CH3NC(C)O adsorbed on Ru(10-11) | rev-vdW-DF2 (remark: this method missed its lab check) | formation energy with CH4(g), H2O(g), NH3(g) and H2(g) as reference species 2.66 eV
amorphous InGaZnO4 with one O atom replaced by N, on the oxygen site formerly bound to gallium at 1.86 Å, indium at 2.17 Å and zinc at 2.18 and 2.19 Å, Fermi energy at the conduction band edge, with respect to ½N2 and ½O2 | HSE06 (remark: a learned potential made the glass; not checked against measurements, and a related check on crystals missed; one site in one model) | formation energy of the defect in the +1 charge state 4.85 eV | formation energy of the defect in the -1 charge state 3.77 eV
Cu(CH3N(CH3)CH2CH(CH2)O)(dmap) adsorbed on Al-terminated θ-CuAl2(001), dmap: 1-dimethylamino-2-propoxide | optB88-vdW//rev-vdW-DF2 (remark: the same calculation in rev-vdW-DF2 missed its lab check; a bond is so stretched that an adsorbate may be little more than its pieces) | formation energy with Cu(s), CH4(g), H2O(g), NH3(g) and H2(g) as reference species 5.94 eV
Ti(C2H4)CpCl2 adsorbed on Al-terminated γ-TiAl(110) | r2SCAN+rVV10//rev-vdW-DF2 (remark: the same calculation in rev-vdW-DF2 missed its lab check; the slab's lower magnetic state isn't used) | ΔE_f [Ti(s), CH4(g), HCl(g), H2(g) reference] 3.88 eV
interstitial O in a non-crystalline In-Ga-Zn mixed oxide (In:Ga:Zn = 1:3:6 by moles of metal), at a site where it rests at charge 0 as a peroxide ion, with O bonded to Zn at 1.92 Å, Zn at 1.95 Å, Zn at 2.24 Å, and O bonded to Zn at 1.98 Å, Zn at 2.10 Å, Fermi level at the conduction band minimum, against ½O2 | HISS (remark: a learned potential made the glass; not checked against measurements, and a related check on crystals missed; one site in one model; includes a lasting rearrangement of the glass) | formation energy of the defect in the -2 charge state -1.71 eV
interstitial O in a non-crystalline In-Ga-Zn mixed oxide (In:Ga:Zn = 1:1:4 by moles of metal), at a site where it rests at charge 0 as a peroxide ion, with O bonded to Zn at 2.03 Å, Zn at 2.10 Å, Zn at 2.11 Å, and O bonded to Zn at 1.96 Å, In at 2.26 Å, Fermi level at the conduction band minimum, against ½O2 | HSE06 (remark: a learned potential made the glass; not checked against measurements, and a related check on crystals missed; a single hole may be bound too weakly; one site in one model) | formation energy of the defect in the -1 charge state 0.38 eV
Al(N(CH3)2)F fragment adsorbed on the (110) surface of IrAl terminated by both aluminum and iridium | rev-vdW-DF2 (remark: this method missed its lab check) | formation energy with Al(s), CH4(g), NH3(g), HF(g) and H2(g) as reference species -2.22 eV
Ti(CH3)(ads) on Si-terminated TiSi2(111), C54 phase | optB88-vdW//rev-vdW-DF2 (remark: the same calculation in rev-vdW-DF2 missed its lab check) | E_f [reference phases: Ti(s), CH4(g), H2(g)] -0.12 eV